Computed values

compound	system	method	remark	spin-orbit-induced change in the band-filling energy Ev − EF of the undoped host at equivalent rigid-band hole doping [eV]
Si3Ge (P-4m2) with Tl on 3.12% of the Ge sites (3.8×10²⁰ cm⁻³)	ordered alloy, periodic array of neutral dopants, at the undoped r2SCAN lattice	r2SCAN meta-GGA	not checked against measurements	0.036